First-principles data

1. 4H-SiC (P63mc), Cd on Si's site, 4H polytype, charge -1, spin 1/2, on the hexagonal site of Si, about C1 symmetry, nucleus: C with 4 Si at 1.88 to 1.89 Å, 2.87 Å from the atom with the most spin: r2SCAN on HSE06 geometries atomic spin population (Voronoi partitioning) 0.075 electrons
2. diamond cubic Si (Fd-3m), Pt on Si's site next to S on Si's site, charge +1, spin 1/2, about C1 symmetry, nucleus: Si with 4 Si at 2.35 to 2.37 Å, 3.86 Å from the atom with the most spin, mean of 2 alike: PBEsol on HSE06 geometries atomic spin population (Voronoi partitioning) 0.033 electrons
3. hafnia (Pca2₁), nearest-neighbor F_O–Y_Hf pair, charge +1, spin 1/2, on the O site with 3 Hf at a mean 2.10 Å, about C1 symmetry, nucleus: Hf with 7 O at 2.09 to 2.23 Å, 2.12 Å from the atom with the most spin: PBEsol on HSE06 geometries (remark: the electron may be partly the host's own) atomic spin population (Voronoi partitioning) -0.008 electrons
4. quartz (silicon dioxide) (P3₂21), nearest-neighbor As_Si–Ga_Si pair, charge +1, spin 1/2, about C1 symmetry, nucleus: Ga with 4 O at 1.75 to 1.94 Å, part of the defect, 1.94 Å from the atom with the most spin: HSE06 hybrid DFT (remark: HSE06, which gave the structure, may spread the hole too far) atomic spin population (Voronoi partitioning) -0.007 electrons, l = 0 projected spin population in the atom's PAW sphere -0.004 electrons, p-projected spin magnetization within the atom's PAW sphere -0.009 electrons, integrated d spin density inside the atomic PAW sphere 0.002 electrons
5. zinc-blende SiGe (F-43m), interstitial Zn, an ordered alloy, charge +1, spin 1/2, about Td symmetry, nucleus: Ge with 4 Si at 2.40 to 2.41 Å, 4.9 Å from the atom with the most spin, mean of 4 alike: PBEsol on HSE06 geometries (remark: another electronic state than HSE06's; not a gapped ground state in this method) atomic spin population (Voronoi partitioning) 0.005 electrons
6. HZO (Pc), nearest-neighbor W_Hf–V_O pair, polar orthorhombic phase, Hf and Zr in alternate (001) planes, charge -1, spin 1/2, on the O site with 1 Hf and 2 Zr at a mean 2.11 Å, about C1 symmetry, nucleus: O with 1 Hf at 2.06 Å, 1 W at 2.06 Å and 1 Zr at 2.26 Å, 2.06 Å from the atom with the most spin: r2SCAN on HSE06 geometries (remark: this charge is never the stable one; the ground state is unsure) atomic spin population (Voronoi partitioning) 0.060 electrons
7. alpha-germanium, nearest-neighbor In_Ge–V_Ge pair, at the measured lattice, charge -2, spin 1/2, about C2h symmetry, nucleus: Ge with 3 Ge at 2.45 to 2.50 Å and 1 In at 2.86 Å, with the most spin, mean of 4 alike: PBEsol on HSE06 geometries (remark: probably depends on the cell's size; sensitive to the k-mesh) atomic spin population (Voronoi partitioning) 0.072 electrons
8. cubic yttria (Ia3̄), nearest-neighbor F_O–Zr_Y pair, charge +1, spin 1/2, on the Y site with 6 O at a mean 2.28 Å, about C1 symmetry, nucleus: Y with 6 O at 2.24 to 2.33 Å, 3.62 Å from the atom with the most spin: DD-PBE0 on HSE06 geometries atomic spin population (Voronoi partitioning) 0.065 electrons
9. β-silicon nitride, nearest-neighbor Mg_Si–Ti_Si pair, charge -1, spin 1/2, about C1 symmetry, nucleus: Si with 4 N at 1.72 to 1.74 Å, 1.74 Å from the atom with the most spin, the lower in isotropic coupling's size of 2 such: DD-PBE0 on HSE06 geometries atomic spin population (Voronoi partitioning) 0.006 electrons
10. MgO (Fm-3m), Ag on Mg's site, charge 0, spin 1/2, about D4h symmetry, nucleus: Ag with 6 O at 2.14 to 2.26 Å, part of the defect and with the most spin: PBEsol on HSE06 geometries atomic spin population (Voronoi partitioning) 0.433 electrons
11. wurtzite aluminum nitride (P6₃mc), nearest-neighbor Si_Al–Ti_Al pair, charge 0, spin 1, about C1 symmetry, nucleus: Ti with 4 N at 2.06 to 2.18 Å, part of the defect and with the most spin: PBEsol on HSE06 geometries atomic spin population (Voronoi partitioning) 1.426 electrons
12. monoclinic zirconium dioxide, nearest-neighbor F_O–Ti_Zr pair, charge 0, spin 1/2, on the O site with 3 Zr at a mean 2.09 Å, about C1 symmetry, nucleus: F with 1 Ti at 2.14 Å and 2 Zr at 2.18 to 2.28 Å, part of the defect, 2.14 Å from the atom with the most spin: r2SCAN on HSE06 geometries atomic spin population (Voronoi partitioning) 0.015 electrons
13. zinc-blende gallium(III) phosphide (F4̄3m), nearest-neighbor V_P–Hᵢ pair, charge +1, spin 1/2, about Cs symmetry, nucleus: Ga with 1 H at 1.60 Å and 3 P at 2.35 to 2.36 Å, 3.91 Å from the atom with the most spin: HSE06 hybrid DFT (remark: this charge is never the stable one) atomic spin population (Voronoi partitioning) 0.035 electrons, l = 0 projected spin population in the atom's PAW sphere 0.027 electrons, p-projected spin magnetization within the atom's PAW sphere 0.040 electrons, integrated d spin density inside the atomic PAW sphere 0.003 electrons
14. alpha-aluminum oxide, Tc_Al defect, charge +1, spin 3/2, about C3 symmetry, nucleus: Tc with 6 O at 1.96 to 2.00 Å, part of the defect and with the most spin: HSE06 hybrid DFT atomic spin population (Voronoi partitioning) 2.383 electrons, l = 0 projected spin population in the atom's PAW sphere 0.010 electrons, p-projected spin magnetization within the atom's PAW sphere 0.011 electrons, integrated d spin density inside the atomic PAW sphere 2.284 electrons, f-orbital spin population in the atom's PAW sphere 0.002 electrons
15. zinc-blende indium(III) phosphide, nearest-neighbor Mg_In–P_In pair, charge 0, spin 1/2, about C1 symmetry, nucleus: P with 3 In at 2.56 to 2.57 Å and 1 P at 2.64 Å, with the most spin: r2SCAN on HSE06 geometries atomic spin population (Voronoi partitioning) 0.357 electrons
16. zircon-type hafnium orthosilicate, nearest-neighbor P_Si–Ti_Hf pair, charge -3, spin 1, about C1 symmetry, nucleus: Si with 4 O at 1.60 to 1.63 Å, 3.49 Å from the atom with the most spin: PBEsol on HSE06 geometries atomic spin population (Voronoi partitioning) 0.008 electrons